FePtNi6 (P4/mmm) / LAK / N(E) within ~0.2 eV of E$_{F}$: 0.865 states/eV per atom / electron spin polarization in an energy window around E$_{F}$: -68.33 % / highest spin magnetic moment among all atomic sites: 3.165 μ_B
ordered Cs$_{0.5}$K$_{0.5}$Cl (R$\bar{3}$m), +1% biaxial strain in (0001), no Poisson relaxation / PBE0@PBE / calculated bandgap energy: 7.05 eV
SiGe (Amm2), -1.2% biaxial strain in the (100) plane / Tersoff (force field) / average volume per atom: 20.9 A^3/atom
ordered Ba$_{0.5}$Sr$_{0.5}$HfO$_{3}$ (P4/mmm), [001]–[110] shear strain: +2.25% / DFT-r2SCAN (remark: doubtful: the result may have an error that comes from the set-up or the analysis) / conduction-band effective mass: 0.49 m0
MgCd2ZnSe4 (Amm2), -3.6% uniaxial strain along [100] / DFT-PBEsol / average volume per atom: 25.8 A^3/atom
Zr2SSe3, sheet / DFT-HSE06 / calculated bandgap energy: 1.06 eV
Fe$_{3}$Co$_{4}$Ni$_{5}$ (P2/m), [001]–[010] shear strain: +4.5% / DFT (LDA) / N(E) within ~0.4 eV of E$_{F}$: 1.017 states/eV per atom / electron spin polarization in an energy window around E$_{F}$: -31.34 % / highest spin magnetic moment among all atomic sites: 2.644 μ_B
FeClI, sheet / DFT-PBEsol / calculated bandgap energy: 0.00 eV